Computed values

α-cristobalite SiO2(101) with 4.9 single silanols per nm², reaction O-AlMeCl* + N2H4 → O-AlCl(NHNH2)* + CH4 (co-reactant's ligand exchange; following O-H* + AlMe2Cl → O-AlMeCl* + CH4; the grafted Al is bonded to one O and one OH of the surface), 1.63 nm² cell; HSE06-D3(BJ)//r²SCAN+rVV10; calculated electronic gap of the thin slab model with its surface states prior to the reaction step 6.39 eV; ε_HOMO of the starting slab relative to the vacuum level -7.99 eV; vacuum-referenced LUMO level of the slab prior to the reaction -1.60 eV; calculated gap between the highest occupied and lowest unoccupied levels of the thin slab at the transition state (surface states included) 6.39 eV; calculated thin-slab band gap with surface states for the product surface after any gaseous product has desorbed 5.43 eV; E_HOMO − E_vac of the slab after the reaction step with any gaseous product removed -7.09 eV